- 6-atom Al cluster on the Ru(0001) surface, most stable three-dimensional or standing geometry: r²SCAN+rVV10 shortest Al-Al distance in the cluster 2.44 Å, shortest distance to a surface Ru atom 2.45 Å, net spin magnetization of the cluster by Hirshfeld partitioning 0.0 Bohr magnetons, energy to detach the cluster from the support with its shape held frozen (positive if bound) 13.94 eV